B at the coincidence interface of Cu(111) with Al-terminated α-Al2O3(0001), substituting on the most open Cu site, one solute atom per 0.72 nm², matched at 13:4 surface cells, rotated by 13.9°, Al2O3 strained by -4.2% and -4.2% by r²SCAN (remark: not checked against measurements; an idealized interface, with no sites tried inside the Al2O3; the cell's two interfaces act on each other across the thin layer; a lower, rearranged form isn't counted) → segregation energy from an interstitial site in bulk Cu (negative if bound) -0.09 eV